First-principles data

Calculations on Ni at the Zr position (Ni_Zr) in m-ZrO2 (spin state with total moment 2 μB for defect charge 0 and 1 μB for defect charge -1) with DFT-HSE06 (remark: the same atoms are lower as another defect; from an extrapolated curve; such values missed their lab check) yield a relaxation energy in charge state 0, from the equilibrium geometry of charge state -1 of 1.25 eV and a Huang–Rhys factor in charge state 0, starting from the geometry of charge state -1 of 32.

With RPBE ΔSCF on r2SCAN+rVV10 geometries, we obtain for a Si atom (in CH3ClSi; bonded to C and Cl, and to O and Ru of the surface) of reacted SiMeCl3 (split into CH3ClSi (on O and Ru) and 2 × Cl (on Ru)) on Ru(0001) slab with an ordered (2×2) overlayer of O adatoms in threefold hcp positions (¼ monolayer) (surface coverage 0.99 nm⁻²) (remark: its lab check passed, but had no case like this; other products may be lower) a Si 2p3/2 BE (vs. EF, one-point calibration to experiment) of 100.30 eV.

Calculations on an O atom (bonded to 1 In and 2 Ga at 1.82 to 2.18 Å) in In-Ga-O in the amorphous phase (In:Ga at. ratio 1:5) (melt-quench model no. 6, without defects) with DFT-r2SCAN (remark: such values missed their lab check; a learned potential made the glass) yield a ¹⁷O quadrupole coupling C_Q (eQV_zz/h) of 5.39 MHz and an EFG asymmetry parameter η of 0.40.

Calculations on the removal of one surface atom as GeCl3(g) on Cl-passivated Ge(111) slab, one Cl per top Ge atom, with 3.2 Cl per square nanometre adsorbed on it (surface area of 1.25 nm² per cell) with rev-vdW-DF2//r2SCAN+rVV10 (remark: not checked against measurements; a rebuilt layer, which a real surface needn't reach; an upper bound) yield an E_rem, lowest value among the sites found, any ligands sourced from the surface of 1.85 eV.

With r2SCAN+rVV10, we obtain for a loss peak (mostly the bend of OH bonded to Si) in the infrared difference spectrum (after less before, reacting groups only, field normal to the surface, 20 cm-1 line width) of the step Zn-O-H* + HfCl4 → Zn-O-HfCl3* + HCl (earlier: ZnMe2 binds at O-H and loses Me as CH4, then H2O replaces the grafted group's Me with OH, releasing CH4) on (101) surface of α-cristobalite SiO2 with 4.9 Q³ silanols/nm² (in-plane cell area of 1.6 nm²) (remark: not checked against measurements; the product may have lower forms) a lost infrared intensity, normalised to one cell and quoted for a single line of matching height of 17 km/mol.

Calculations on a C–S defect pair (C_N–S_N) in AlN (charge +1, spin 1/2, about Cs symmetry, nucleus: N with 4 Al at 1.87 to 1.90 Å, 3.07 Å from the atom with the most spin, mean of 2 alike) with DFT-HSE06 yield an isotropic part of the nitrogen-14 hyperfine tensor of 5.21 MHz, a ¹⁴N anisotropic hyperfine constant b (A∥ = a + 2b) of 2.32 MHz, a ¹⁴N nuclear quadrupole coupling constant of -0.14 MHz, an EFG asymmetry parameter η of 0.80, a Voronoi spin population of the atom of 0.041 electrons and a spin-up minus spin-down s occupation in the atom's PAW sphere of 0.002 electrons.

With rev-vdW-DF2, we obtain for the dissociation of adsorbed SiIOCH(CH3)2 into adsorbed CH3CH(CH3)O and SiI on Si-terminated C49 TiSi2(021) (lattice parameters a < c < b) (remark: this method missed its lab check) a transition-state energy relative to the adsorbed reactant of 0.38 eV.

Calculations on the band of the Hf-O stretch of OH bonded to Hf (one mode per cell) at the reacting site before the step O-H* + SiH3(NSi2H6) → O-SiH3* + disilazane on hydroxylated m-HfO2(-111) (2.3 terminal OH and 2.3 μ-OH per nm²) (in-plane cell area of 1.3 nm²) with r2SCAN+rVV10 yield an average bond length for the stretching mode of 2.037 Å and a longitudinal interatomic force constant (Cartesian IFC) of the bond of 12.6 eV/Å².

Calculations on the decomposition of surface-bound HCHO to surface-bound HCO and H on Mo(110) with 2.9 coadsorbed (CH3)3CN per nm² (in-plane cell area 1.75 nm²) with rev-vdW-DF2 (remark: not checked against measurements) yield an energy change of the surface reaction, each species adsorbed on its own of -0.40 eV.

With transition-state theory on ωB97M-V//r2SCAN+rVV10, we obtain for the reaction NH3 → NH2* + H* (dissociative adsorption) on bare InAs(110) surface (A = 1.57 nm² per surface cell) (remark: r2SCAN+rVV10 missed its lab check on barriers) a log10 of the rate in s⁻¹ per unoccupied site for gas-phase reactant at 1 Torr crossing the barrier at 300 °C of -6.1, a log10 of the rate in s⁻¹ per unoccupied site for gas-phase reactant at 1 Torr crossing the barrier at 400 °C of -4.7, a base-10 logarithm of the rate constant (s⁻¹) at 100 °C, with the adsorbed state as the initial state of -14.8, a base-10 logarithm of the rate constant (s⁻¹) at 200 °C, with the adsorbed state as the initial state of -8.9, a base-10 logarithm of the rate constant (s⁻¹) at 300 °C, with the adsorbed state as the initial state of -5.1 and a base-10 logarithm of the rate constant (s⁻¹) at 400 °C, with the adsorbed state as the initial state of -2.3.

Calculations on the reaction Co(EtCp)2(g) + 5 CH3CH(CH3)OH(g) → Co(s) + 5 CH3C(CH3)O(g) + 7 C2H4(g) with r2SCAN+rVV10//rev-vdW-DF2 (remark: this method missed its lab check, putting depositions too far uphill) yield an electronic energy of reaction of 6.29 eV, a ΔG_rxn (200 °C, each gas at 1 bar) of 0.43 eV, a ΔG_rxn (300 °C, each gas at 1 bar) of -0.64 eV and a ΔG_rxn (400 °C, each gas at 1 bar) of -1.70 eV.

With optB86b-vdW on r2SCAN geometries, we obtain for vacancy-assisted Sc migration in trigonal W2C [P-31m] (substituting for W, as a complex with a vacant W site) (remark: not checked against measurements) a solute–vacancy binding enthalpy at 0 K (positive when the pair is bound) of 0.06 eV.

With DFT-HSE06, we obtain for La on Zr's site next to N on O's site in HfZrO4 [Pc] (an ordered alloy, in its lowest form at each charge) (remark: the supercell may bias an open shell's anisotropy; its two charges lie on unlike sites or axes; a charge isn't stable at this strain; not checked against measurements) a defect level E(+2/+1) − Ev, hydrostatic strain with ΔV/V₀ = -1.5% of 1.841 eV and a thermodynamic transition level ε(+2/+1) relative to the valence band maximum, uniaxial stress along [100] giving -1% strain of 1.902 eV.

Calculations on aqueous scission of the Si-Si bond in SiH(OH)-Si by HF2⁻ together with NH4⁺ on the edge of a 10-atom silicon cage terminated with H, a cluster model of Si (100) (associative reaction path, 1 M etchant as a preformed complex, 3 added explicit waters) with ωB97M-V/SMD//B3LYP-D4 (remark: this method missed its lab check) yield a Gibbs free energy barrier at 25 °C (largest rise from the reactants or any preceding minimum) of 61.6 kJ mol⁻¹ and a common logarithm of the transition-state theory (TST) rate per bond per second with 1 molar pre-associated etchant at 25 °C of 2.0.

With DFT-PBEsol, we obtain for randomly distributed substitutional Cl on Al sites in tetragonal Al3Ti [I4/mmm] (tetragonal D022, Al-site defect fraction 8%, equivalent to 6.2 in every 100 lattice sites) an rms displacement u_rms of atoms from their lattice sites of 0.16 Å and a maximum principal strain relative to the perfect crystal at equal volume, in any cell, ±2 percentage points of 1.2 %.

With rev-vdW-DF2//r2SCAN+rVV10, we obtain for the reaction O-H* + Cu(hfac)2 → O-Cu(hfac)* + Hhfac (first ligand exchange) on hydroxylated α-Al2O3(0001), with 15.3 bridging OH per nm² (1.37 nm² cell) (remark: r2SCAN+rVV10 missed its lab check on barriers) an effective energy barrier including the desorption step (largest climb from any state to any later state) of 2.03 eV.

With HISS, we obtain for a silicon vacancy near the interface of silicon pseudomorphic to Si0.75Ge0.25(001) (7.4 Å deep on the Si side of interface 1, 4 Si bonds at the site) (remark: one site in one model; the same calculation in HSE06 missed its lab check) a U_eff (q = +1) of 0.36 eV, a U_eff (q = 0) of 0.40 eV and a U_eff (q = -1) of 0.43 eV.

Calculations on a C atom (bonded to 3 H and N; one of 4 alike) of intact adsorbed SiMe2(NMe2)2 on clean Ta(110) (surface coverage 0.81 nm⁻²) with r2SCAN ΔSCF on r2SCAN+rVV10 geometries (remark: not checked against measurements; at best metastable, as a reacted form is lower) yield a work-function-corrected C 1s BE shift (adsorbate-free surface Φ added) relative to C bonded to 3 H and N in gas-phase Me2Si(NMe2)2 of -0.09 eV, an initial-state part of the C 1s shift (relative to C bonded to 3 H and N in gaseous SiMe2(NMe2)2, after adding the adsorbate-free surface's work function) of 2.29 eV and a final-state (screening) part of the C 1s shift (relative to C bonded to 3 H and N in gaseous SiMe2(NMe2)2, after adding the adsorbate-free surface's work function) of -2.38 eV.

With B2GP-PLYP-D3(BJ)//ωB97X-D3(BJ), we obtain for the gas-phase ion-pair formation e⁻ + PdCl2(tmeda) → PdCl(tmeda)⁺ + Cl⁻ + e⁻ (tmeda: tetramethylethylenediamine) (remark: not checked against measurements) a reaction threshold energy from thermochemistry at 0 K of 6.13 eV.

Calculations on a N–vacancy defect pair (N_P–V_P) in GaP (charge +1, C1 symmetry, local vibrational mode: the 3rd highest of 3) with RPBE at r2SCAN's lattice yield an ω_harm (64-site cell, 1 k-point) of 419 cm⁻¹.

With ωB97M-V//ωB97X-D3(BJ), we obtain for the gas-phase dissociation NbPhCl4⁺ → NbPhCl3⁺ + Cl (remark: not checked against measurements) a dissociation energy at 0 K of 1.52 eV.

Calculations on magnesium- and tin-codoped wurtzite GaN, with 16.7% and 16.7% of cation sites occupied, respectively (unstressed, disorder represented by a single Ga32Mg8Sn8N48 quasirandom cell) with DFT-r2SCAN (remark: the same calculation in r2SCAN+rVV10 missed its lab check) yield an ion-clamped dielectric constant perpendicular to c of 5.71 and an ion-clamped dielectric constant parallel to c of 5.91.

Calculations on the reaction Se-Se + HBr → Se-Br + H-Se of one molecule with one Se-Se bond in GeSe2 (amorphous) (at one 2.41 Å bond picked for a low transition state, with the attacked Se bonded to 1 Ge and 1 Se, and the leaving Se to 1 Ge and 1 Se at an angle of 86° to the bond) with r2SCAN+rVV10 (remark: this method missed its lab check on reaction energies; a learned potential made the glass) yield a change in Gibbs free energy on reaction at 1 bar per gaseous species and 25 °C of 1.07 eV, a change in Gibbs free energy on reaction at 1 bar per gaseous species and 400 °C of 1.59 eV and a change in Gibbs free energy on reaction at 1 bar per gaseous species and 900 °C of 2.25 eV.

Calculations on interstitial hydrogen near the interface between amorphous Al2O3 and bixbyite In2O3(001) (2.6 Å into the bixbyite In2O3 from interface 2, bonded to 1 O at charge +1, bonded to 1 Al + 1 In at charge -1, Fermi level at the VBM of bixbyite In2O3, against H2 molecules) with HISS (remark: one site in one model; not checked against measurements) yield a formation energy of the +1 charge state of -3.35 eV and a formation energy of the 0 charge state of 2.73 eV.

Calculations on (Al, V):HfO2, antipolar orthorhombic Pbca, Al/(all cations) = 6.25%, V/(all cations) = 6.25% (unstressed, disorder represented by a single Hf28Al2V2O64 quasirandom cell) with DFT-PBEsol (remark: not checked against measurements) yield a shortest lattice parameter of the pseudocubic cell of 4.943 Å, a length of the middle pseudocubic axis of 5.018 Å and a maximum pseudocubic lattice parameter of 5.173 Å.

With LDA on r2SCAN+rVV10 geometries, we obtain for (0001)-oriented wurtzite Al0.67Sc0.33N between short-circuited titanium-terminated TiN(111) electrodes (8 cation planes thick, ordered alloy with zigzag chains of the rarer cation, rock-salt TiN strained to fit the film, single domain, with Si in place of all the outermost cations at its top interface, polarized toward the top interface) (remark: not checked against measurements; the electrode is strained by up to 5.6%) an electric field across the film thickness (negative when opposing the polarisation) of 6.2 MV/cm.

With binary-encounter-Bethe (BEB) theory on G0W0 levels//ωB97X-D3(BJ), we obtain for gaseous MoClBr3 (name: tribromochloromolybdenum) (remark: not checked against measurements) a total EI cross section (70 eV) of 21.0 Å², a total EI cross section (100 eV) of 19.8 Å², a total EI cross section (200 eV) of 15.0 Å², a total EI cross section (500 eV) of 8.52 Å² and a total EI cross section (1000 eV) of 5.09 Å².

Calculations on the etch step (*Ge)(*Si)(*SiF)GeF + F2(g) → (*Si)(*SiF)GeF2 + *GeF (F2 breaking the Ge-Ge back bond) on Si0.5Ge0.5(100)(2×1) with two F per dimer (one on each atom) (initial d(Ge–F) = 1.75 Å, d(Ge–Si) = 2.40 and 2.47 Å, d(Ge–Ge) = 2.43 Å at the reacting Ge, cleaved bond 2.43 Å, cell area 1.22 nm²) with r2SCAN+rVV10 (remark: one random arrangement of the alloy) yield a d(Ge–F), shorter of the two new bonds, product of 1.73 Å and a length of the longer of the two newly formed Ge-F bonds in the product of 1.81 Å.

With DFT-r2SCAN, we obtain for an In atom (bonded to 6 O at 2.10 to 2.31 Å) in amorphous oxide with a metal composition of In:Ga:Zn = 5:1:3 (melt-quench model no. 5, without defects) (remark: such values missed their lab check, which had only other elements; a learned potential made the glass) an indium-115 quadrupolar coupling C_Q of -135 MHz and an EFG asymmetry parameter η of 0.69.

Calculations on crystalline GaAs (F-43m) containing 6.25 Sn_As impurities per hundred As sites (1.4×10²¹ cm⁻³) (neutral dopants arranged periodically, fixed undoped r2SCAN cell, without spin-orbit interaction) with HSE06 on r2SCAN geometries (remark: this method missed its lab check) yield an optical bandgap increase with EF lowered rigidly in the undoped host bands to give the same hole count of 0.652 eV, a Drude effective mass for an equal density of holes in the rigid bands of the undoped host of 0.428 m0 and a rigid-band unscreened plasma energy of the pristine host at equal hole density of 2.10 eV.

With HSE06+rVV10 on r2SCAN+rVV10 geometries, we obtain for lone Mg adatom on a suspended 1T-PtSe2 sheet, one layer thick, with a single Pt vacancy (adatom arriving from the upper side, at its relaxed position, 47-atom periodic layer) (remark: the spin state depends on the k-mesh) a highest occupied level relative to vacuum on the atom side of -4.78 eV and an E_LUMO vs. vacuum level on the side with the atom of -4.14 eV.

Calculations on the reaction H2(g) → H* + H* (dissociative adsorption) at the two atoms of one dimer (bare As and bare As) on clean AlAs(001)-c(4×4)β (the dimer is the middle one of its block, 1.28 nm² cell) with r2SCAN+rVV10 (remark: this method missed its lab check on barriers) yield a barrier height referenced to the adsorbed state of 2.09 eV and a transition-state energy relative to the separated reactants of 2.06 eV.